Calculated properties

crystal, symmetry, method, E_form [eV per atom], experimental value
Sc4RhIn3, P4/mmm, DFT-r2SCAN, -0.67, -
TiCo5Ga2, I4/mmm, DFT-r2SCAN, -0.20, -
copper sulfide Cu3S2, Cm, DFT-r2SCAN, -0.24, -
scandium tantalum boride ScTa4B6, Cmmm, DFT-r2SCAN, -0.90, -
rubidium strontium protactinium selenide Rb2SrPaSe4, P2/m, r2SCAN+rVV10, -1.82, -
La-In-Sn compound La3In2Sn, P-3m1, DFT-r2SCAN, -0.70, -
K3AlSe3, P21/c, r2SCAN+rVV10, -1.39, -
Mg2Cu2Ga3, C2/m, DFT-r2SCAN, -0.17, -
Y-Mg-Zn compound YMgZn5, Pnma, DFT-r2SCAN, -0.32, -
strontium indium nitride Sr4In2N, I4_1/amd, DFT-r2SCAN, -0.65, -
Na4TbY3S8, R-3m, DFT-r2SCAN, -2.15, -
Sc-Fe-Al-Sn compound Sc3FeAl3Sn2, P-62m, DFT-r2SCAN, -0.51, -
PtO2, R-3m, r2SCAN+rVV10, -0.59, PtO2 (phase not stated): formation enthalpy -134 kJ/mol (298 K)
yttrium rhodium boride YRh12B6, R-3m, DFT-r2SCAN, -0.41, -
Ag-Zn-Ga compound Ag5ZnGa8, I-4, DFT-r2SCAN, 0.09, -
NbNi8Pt3, P3m1, DFT-r2SCAN, -0.17, -
Fe-Co-Ir compound Fe6CoIr, P4/mmm, DFT-r2SCAN, -0.14, -
manganese iron telluride MnFeTe4, P2/m, r2SCAN+rVV10, -0.21, -
Sr4Ge3Si, Pmm2, DFT-r2SCAN, -0.67, -
La-Mg-Pd compound La2MgPd, P4/mmm, DFT-r2SCAN, -0.43, -
PaRuV2O8, Cmmm, r2SCAN+U, -2.57, -
Sr-Zn-Al compound Sr3Zn2Al9, Immm, DFT-r2SCAN, -0.20, -
AuPa(PO4)2, C2/m, DFT-r2SCAN, -2.48, -
C2H6Te2, C2/c, r2SCAN+rVV10, -0.06, -